First-principles data

Calculations on gaseous BCl2(iPr-amd) (name: dichloro(N,N'-diisopropylacetamidinato)borane) with ωB97M-V//ωB97X-D3(BJ) yield a proportion of C 2p character in the extra electron's orbital in the optimised anion structure of 48 %, a proportion of N 2p character in the extra electron's orbital in the optimised anion structure of 26 %, a proportion of H 1s character in the extra electron's orbital in the optimised anion structure of 7 %, a proportion of C 2s character in the extra electron's orbital in the optimised anion structure of 6 %, a proportion of the added electron's orbital lying outside the occupied shells of the free atoms at the optimized anion geometry of 6 % and an rms radius of the added electron's orbital at the anion equilibrium geometry of 1.9 Å.